When an O vacancy near the interface of nitrided SiO2 on 4H-SiC(11-20) (within a-SiO2, 2.6 Å beyond interface 1, first shell of 2 Si) is calculated with HISS (remark: one site in one model; a metastable level in HSE06; its rebonding leaves an atom further out short of a bond; not converged with the cell's size; a charge may be bound only by the small cell; the same calculation in HSE06 missed its lab check), the transition level above valence band of 4H-SiC (+2/+1) is 1.12 eV.